First-principles data

Within DFT (r2SCAN), Mo self-diffusion along the Σ3 (112)[1-10] symmetric tilt grain boundary in bcc Mo (remark: this method missed its lab check) is found to have a V_Mo formation energy of 2.70 eV and a formation energy E_f of the Mo self-interstitial defect of 5.24 eV.